First-principles data

PbHgTe2 [P6_3mc, hexagonal]
functional: GGA-PBEsol
remark: without LO-TO splitting
maximum zone-center phonon frequency (no LO-TO splitting): 138 cm-1

BeMg2S2Te [Cmc2_1, orthorhombic]
functional: PET-OMat-S (machine-learned potential)
remark: without LO-TO splitting
maximum zone-center phonon frequency (no LO-TO splitting): 517 cm-1

LiNbIrTl [F-43m]
functional: vdW-DF-C09
remark: without LO-TO splitting
maximum zone-center phonon frequency (no LO-TO splitting): 396 cm-1

PtSn2Te6 [P-3m1, trigonal]
functional: BEEF-vdW
remark: without LO-TO splitting
maximum zone-center phonon frequency (no LO-TO splitting): 170 cm-1

Ga4Au3AgO8 [R-3m, rhombohedral]
functional: GGA-PBEsol
remark: without LO-TO splitting
maximum zone-center phonon frequency (no LO-TO splitting): 662 cm-1

HgF [I4/mmm, tetragonal], at 1.5 GPa
functional: vdW-DF-cx
remark: without LO-TO splitting
maximum zone-center phonon frequency (no LO-TO splitting): 318 cm-1

GaNi2Ru [P4/mmm, tetragonal]
functional: MACE-MPA-0 (machine-learned potential)
remark: without LO-TO splitting
maximum zone-center phonon frequency (no LO-TO splitting): 228 cm-1

CuCaAs [P-6m2, hexagonal]
functional: r²SCAN
remark: without LO-TO splitting
maximum zone-center phonon frequency (no LO-TO splitting): 233 cm-1

C15 Mo2Zr
functional: EAM (force field)
remark: without LO-TO splitting
maximum zone-center phonon frequency (no LO-TO splitting): 312 cm-1

Al3PtTi2 [Cmmm, orthorhombic]
functional: PET-OMat-S (machine-learned potential)
remark: without LO-TO splitting
maximum zone-center phonon frequency (no LO-TO splitting): 342 cm-1

MgGeN2 [Cm]
functional: GGA-PBEsol
remark: without LO-TO splitting
maximum zone-center phonon frequency (no LO-TO splitting): 789 cm-1

Pt3Rb2S4 [Fmmm, orthorhombic], -3% biaxial strain in the (001) plane
functional: GGA-PBEsol
remark: without LO-TO splitting
maximum zone-center phonon frequency (no LO-TO splitting): 390 cm-1

MgSr4O5 [I4/m, tetragonal]
functional: rigid-ion Morse (force field)
remark: without LO-TO splitting
maximum zone-center phonon frequency (no LO-TO splitting): 485 cm-1

Ga2Pt4TiMg [Amm2, orthorhombic]
functional: MACE-MPA-0 (machine-learned potential)
remark: without LO-TO splitting
maximum zone-center phonon frequency (no LO-TO splitting): 262 cm-1

C8H4N2Se2 [P2_1/c, monoclinic], at 1 GPa
functional: HSE06+D3
remark: without LO-TO splitting
maximum zone-center phonon frequency (no LO-TO splitting): 3230 cm-1

Al5AgCu4 [P4/mmm, tetragonal]
functional: r²SCAN
remark: without LO-TO splitting
maximum zone-center phonon frequency (no LO-TO splitting): 287 cm-1

LiICl2 [P6_3/mmc, hexagonal]
functional: MACE-MPA-0 (machine-learned potential)
remark: without LO-TO splitting
maximum zone-center phonon frequency (no LO-TO splitting): 333 cm-1

ordered AuIn0.5Ga0.5S2 [I-42m, tetragonal]
functional: PET-MAD-S 1.6+D3(BJ) (machine-learned potential)
remark: without LO-TO splitting
maximum zone-center phonon frequency (no LO-TO splitting): 341 cm-1

GaLiSe2 [Ibam, orthorhombic]
functional: PET-OMat-S+D3(BJ) (machine-learned potential)
remark: without LO-TO splitting
maximum zone-center phonon frequency (no LO-TO splitting): 329 cm-1

Cu4AuLa [F-43m, cubic]
functional: MACE-MPA-0 (machine-learned potential)
remark: without LO-TO splitting
maximum zone-center phonon frequency (no LO-TO splitting): 209 cm-1

Ni4PdCo3 [Cm, monoclinic]
functional: PET-OMat-S (machine-learned potential)
remark: without LO-TO splitting
maximum zone-center phonon frequency (no LO-TO splitting): 286 cm-1

Al4CoPt2 [P4/mmm, tetragonal]
functional: GGA-PBEsol
remark: without LO-TO splitting
maximum zone-center phonon frequency (no LO-TO splitting): 371 cm-1

Mn2Se3 [P2_1/m, monoclinic]
functional: MACE-MPA-0 (machine-learned potential)
remark: without LO-TO splitting
maximum zone-center phonon frequency (no LO-TO splitting): 220 cm-1

Ni4PdAuFe2 [P4/mmm, tetragonal]
functional: r²SCAN
remark: without LO-TO splitting
maximum zone-center phonon frequency (no LO-TO splitting): 253 cm-1